Calculated properties

revM11 predicts that As1 Ga1 Na1 in C2/m, no. 12 has a calculated E_gap of 4.21 eV. PET-OMAD-S (machine-learned potential) gives Au2 Ga3 Zn1 in P42/mcm, no. 132 a bulk modulus of 86 GPa. MACE-MPA-0 (machine-learned potential) predicts that ordered Mg0.5Zn0.25Cd0.25O in C2/m, no. 12 has a volume per atom of 10.8 Å³/atom. PBEsol+SOC gives Co4 Hf5 Mo1 in P4/mmm, no. 123 (shear strain of +4.5% between the [100] and [001] directions) a net magnetization of 0.18 Bohr magnetons per atom. SevenNet-0 (machine-learned potential) predicts that Mg6 S1 Se6 Sn1 in R3m, no. 160 has a Voigt–Reuss–Hill shear modulus of 29.84 GPa, a Young's modulus E in the Hill approximation of 77.12 GPa, an elastic constant C11 of 98.37 GPa, an elastic constant C12 of 43.15 GPa, an elastic constant C13 of 40.85 GPa and an elastic constant C33 of 110.9 GPa. DFT (PBEsol) gives Ba1 Bi1 Hg1 K1 in F-43m, no. 216 a volume per atom of 35.3 Å³/atom. PET-OMAD-S (machine-learned potential) gives As3 Ga1 P1 Sb3 in Cm, no. 8 (remark: without LO-TO splitting) a highest phonon wavenumber at q = 0 (without LO–TO splitting) of 285 1/cm. DFT (r2SCAN) predicts that Ca1 Pb1 S1 Se1 in P4mm, no. 99 has a wavenumber of the lowest-lying optical phonon at the Brillouin zone centre (negative if imaginary) of 34.19 1/cm. PET-OMAD-S (machine-learned potential) predicts that C3 Pb2 Ta5 in R-3m, no. 166 has a volume per atom of 15.0 Å³/atom. MACE-MPA-0 (machine-learned potential) predicts that Al1 Mo1 Ti2 in P4/mmm, no. 123 has a bulk modulus of 138 GPa. SCAN predicts that Ag1 Mg4 Pd2 Pt1 in R-3m, no. 166 (remark: doubtful: it includes the strain energy of another functional's geometry) has a formation energy of -0.72 eV atom⁻¹. DFT (PBEsol) gives ordered Mg2Si0.5Ge0.5O4 in F-43m, no. 216 ((001)-plane biaxial strain: -0.75%) a volume per atom of 9.7 Å³/atom. v2-sregTM gives La2YMn4Sn4 in Immm (remark: not the ground state) a net magnetization of 1.44 Bohr magnetons per atom. SevenNet-l3i5 (machine-learned potential) predicts that Br1 H1 N2 Sr4 in R-3m, no. 166 has a bulk modulus of 44 GPa. PET-MAD-S 1.6 (machine-learned potential) gives Ba2 O6 Sb1 Tl1 in P4/mmm, no. 123 (P4/mmm configuration, 67% heteroatomic pairs) a relative energy vs. Fm-3m ordering of 13.01 meV/atom. DFT-LDA predicts that Mo1 Te8 V1 W2 in P3m1, no. 156 has a max. atomic spin moment ms of 0.702 μB. SevenNet-l3i5 (machine-learned potential) predicts that NaCN in Cc (at 0.5 GPa) has a volume per atom of 16.9 Å³/atom. DFT (r2SCAN) gives Al3 As2 Sb1 in P-3m1, no. 164 (P-3m1 configuration, 17% heteroatomic pairs) a density of states within about 0.4 eV of the Fermi energy of 0.281 states/eV per atom and a ΔE relative to the P-3m1 ordered structure (33% unlike pairs) of 5.496 meV/atom. DFT (r2SCAN) predicts that Ga2 La1 Pt1 in Cmcm, no. 63 has a volume per atom of 21.3 Å³/atom. optB88-vdW gives Ni2CuIn2 in P-3m1 (+3% biaxial strain in the (0001) plane, other dimensions held) a density of states within about 0.2 eV of the Fermi energy of 0.581 states/eV per atom. PET-OMat-S (machine-learned potential) predicts that Co9 Fe1 Zn2 in P4/mmm, no. 123 has an elastic constant C44 of 100.2 GPa, a Voigt-Reuss-Hill Poisson ratio ν_VRH of 0.320, a longitudinal sound velocity vl (polycrystalline) of 5.329 km s⁻¹, a transverse wave speed cT in a polycrystalline solid of 2.743 km s⁻¹ and an elastic Debye temperature θD of 407.0 K. PBE+U gives F7 Fe2 Na1 Sr1 in Imma, no. 74 a net magnetization of 0.00 Bohr magnetons per atom. r2SCAN+rVV10 gives I3 Sb1 in C2/m, no. 12 a bulk modulus of 13 GPa. DFT (PBEsol) predicts that Bi1 Ca1 Co1 La2 in Imma, no. 74 ((001)-plane biaxial strain: +0.5%) has a volume per atom of 28.5 Å³/atom.